First-principles data

- Cd3Hg2S4Te (Imm2), at 2 GPa: r2SCAN volume 26.5 Å³/atom
- Pb4SnSTe4 (R3m): PBEsol (remark: without LO-TO splitting) highest zone-center phonon frequency 182 cm-1
- TiMoSi2 (Pmm2, orthorhombic): LDA volume 14.1 Å³/atom
- ZrZnCuIn (F-43m): PBEsol density of states within about 0.2 eV of the Fermi level 0.363 states/eV per atom, mean Fermi velocity 4.585 10⁵ m/s, shear modulus (Hill average) 39.09 GPa, Young's modulus (Hill average) 105.5 GPa, elastic constant C11 150.3 GPa, elastic constant C12 99.28 GPa